Computed values

revPBE run on TiSi3C4 [P3m1] (remark: doubtful: it includes the strain energy of another functional's geometry) finished: ΔE_f = -0.21 eV per atom
DFT-PBE run on In2AsSb [R3m] finished: ΔE_f = -0.16 eV per atom